Crystal & Case & Theory & Remark & (0/-1) charge transition level above the VBM of 4H-SiC [eV] \\
\hline
a Si vacancy with added 2 H near the interface of nitrided SiO2 on 4H-SiC(11-20) & 2.2 Å into the 4H-SiC from interface 1 & HSE06 hybrid DFT & one site in one model; a broken-symmetry spin state; this method missed its lab check & 1.49 \\